- CdZnO2 (P3m1), (11-20) face, 10.1 Å film: PBEsol electron affinity χ 5.14 eV
- CO2 (Ima2), phosphorus replacing oxygen (site 2 of 3), 4.17% P: PBEsol total spin moment per cell 1 μB, highest spin magnetic moment among all atomic sites 0.408 μB
- Tl (P63/mmc), (11-20) surface, 6.9 Å film: PBEsol mean nearest-neighbor separation 3.198 Å, slab thickness between the outermost nuclei 4.631 Å, minimum interatomic distance 3.180 Å
- MgCd2ZnO4 (P3m1): PBEsol (remark: doubtful: the gap is so narrow that the bands may be crossed or inverted) calculated lowest direct bandgap 0.084 eV
- Pd3P (Pnma): LDA density of electronic states g(E) within roughly 0.4 eV on either side of the Fermi level 0.379 states/eV per atom
- SiC (Imm2): GFN1-xTB (tight binding) density of electronic states g(E) within roughly 0.4 eV on either side of the Fermi level 0.212 states/eV per atom
- In3P2Sb (C222), silicon replacing phosphorus (site 1 of 3), 12.5% Si: r²SCAN length of lattice vector a 6.106 Å, lattice parameter b 18.41 Å, c lattice constant 6.146 Å, average distance from the dopant site to its 4 nearest neighbors 2.574 Å, volumetric strain based on volume per atom 0.498 %
- Al5PAs4 (R3m): LAK calculated max. energy gap near EF 2.133 eV, calculated highest occupied to lowest unoccupied eigenvalue gap 2.133 eV
- AlCu (R-3m), Fe substituting for Al, 1 in 16: MACE-MPA-0 (machine-learned potential) substitutional energy 0.14 eV
- PtPdAlZn (Fmmm): PBEsol V/N 14.0 A^3/atom
- MoCoNiSi3 (R3m): PBEsol heat of formation -0.35 eV/atom
- Ti2NbVSi8 (Pmm2): revTPSS (remark: doubtful: it includes the strain energy of another functional's geometry) heat of formation -0.59 eV/atom
- InGa3S4 (P3m1), P substituting for S (site 2 of 4), 1 in 16: r2SCAN+rVV10 (remark: doubtful: it includes the strain energy of another functional's geometry) substitutional energy 1.89 eV
- Ni3Sn2Sb2 (C2/m), (001) face, 10.4 Å film: PBE surface energy σ 0.67 J/m2
- Al4PSb2As (Pmm2): PET-OMAD-S (machine-learned potential) G_VRH 32.45 GPa, modulus of elasticity (Hill average) 82.69 GPa, frequency of the highest optical mode at Γ in the computed cell 384.1 cm-1, energy of mixing ΔE_mix (reference states: Al4PAs3 and Al4PSb3, both in space group Pmm2) 20.23 meV atom⁻¹, VRH Poisson's ratio 0.274, theoretical Vickers hardness (Hv, empirical model) 4.901 GPa
- In2GaN3 (P3m1): HSE06 calculated max. energy gap near EF 0.910 eV, calculated highest occupied to lowest unoccupied eigenvalue gap 0.910 eV
- In3GaSe4 (Cm): PBE+D3(BJ) length of lattice vector a 16.62 Å, lattice parameter b 3.964 Å, c lattice constant 6.884 Å, crystal density 5.396 g/cc, mean nearest-neighbor separation 2.586 Å, ∠(a, c) of the conventional cell 97.93 °
- Heusler TiFe2Sn (Fm-3m), Al substituting for Sn, 25% Al: PBEsol density of electronic states g(E) within roughly 0.4 eV on either side of the Fermi level 0.462 states/eV per atom
- Ge3SSeTe (P3m1): MACE-MPA-0 (machine-learned potential) second-order elastic constant C44 11.84 GPa, VRH Poisson's ratio 0.329, longitudinal acoustic velocity (polycrystalline average) 2.942 km/s, transverse sound velocity vt of the polycrystalline aggregate 1.485 km/s, θD from elastic constants 171.4 K
- W, (110) face, 8.9 Å film: PBE density of electronic states g(E) within roughly 0.2 eV on either side of the Fermi level 0.716 states/eV per atom
- InGa2AlO6 (R3): HSE06@PBE calculated max. energy gap near EF 4.309 eV, calculated highest occupied to lowest unoccupied eigenvalue gap 4.309 eV
- Zr3WRu2Si3 (Amm2), (010) face, 5.9 Å film: BLYP (remark: doubtful: it includes the strain energy of another functional's geometry) surface energy σ 1.97 J/m2
- HfSSe (P3m1), atomically thin sheet, 4 layers: PBEsol (remark: doubtful) ionization energy 5.98 eV
- W3MoS6Se2 (Cm), sheet, 2 layers: PBE+D3(BJ) cleavage energy Ecl 0.58 J/m2